| formula | symmetry | case | method | remark | result |
|---|---|---|---|---|---|
| alpha-quartz SiO2 | P3221 | interstitial C, charge -1, C1 symmetry, atom: the defect's C, with 1 O and 2 Si as neighbours | DFT (r2SCAN) | - | ωE (stiffest axis, all other atoms clamped) 1015 1/cm; ν̃_E (intermediate-stiffness axis, all other atoms fixed) 945 1/cm; lowest principal Einstein frequency of the atom with the rest of the lattice held fixed 414 1/cm |
| clean (110) facet of Mo | - | reaction [C6H5N]H* + Mo(NMe2)4 → [C6H5N]Mo(NMe2)3* + HNMe2 (Mo(NMe2)4 = tetrakis(dimethylamido)molybdenum) at a full inhibitor layer of aniline (bound by aniline → C6H6N* + ½ H2; 2.6 per nm²), less one molecule per cell,, surface cell area 1.54 nm² | r2SCAN+rVV10 | not checked against measurements; an unconfirmed saddle | transition-state energy relative to the separated reactants -0.75 eV |
| diamond cubic Si | Fd-3m | Au on Si's site next to Te on Si's site, net spin 2 μB at charge +1 and 1 μB at charge 0 | DFT (r2SCAN) | the spin is unsure; such energies were too low in their lab check | vertical optical emission energy, conduction band to defect, charge +1 before capture 0.38 eV; vertical electron photoionization energy of the defect in charge state 0 0.62 eV; vertical emission energy for radiative hole capture at charge state 0 0.15 eV; vertical hole photoionization energy of the defect in charge state +1 0.40 eV |
| InGaZnO4 in the amorphous phase | - | O atom (bonded to 3 In; 3.41 Å from the defect) at interstitial H (charge -1; as H on metal; nearest metals In at 1.8 Å, In at 1.9 Å, Ga at 3.1 Å, Ga at 3.2 Å and Zn at 3.4 Å) | DFT (r2SCAN) | not checked against measurements; a learned potential made the glass; usually not the lowest form at this charge; includes a lasting rearrangement of the glass; without the cell's charged background, about 0.2 eV higher per unit of positive charge; with the core hole its sign may differ | O 1s binding energy shift in the initial-state approximation, relative to the O mean in the pristine film -0.17 eV; defect-induced initial-state shift in the O 1s binding energy of the same atom 0.23 eV |
| conversion of the ring species cyclo[C(CH2)CHCHCHCH]* to cyclo[C(CH)CHCHCHCH]* with release of H* onto Ru(0001) | - | - | rev-vdW-DF2 | - | length of the breaking C-H bond in the transition state 1.62 Å; imaginary frequency of the transition state (magnitude, rigid slab) 819 1/cm; net Bader charge on the adsorbate in the activated complex -0.62 e; ΔZPE‡ (forward) -0.17 eV |
| monoclinic hafnia | P2_1/c, #14 | Sr-C pair (Sr_Hf–C_O), charge +4, at a 3-fold site of O, C1 symmetry, local vibrational mode: the 2nd highest of 4 | PBEsol at r2SCAN's lattice | its lab check passed, but had no case like this | ω_harm 1404 1/cm |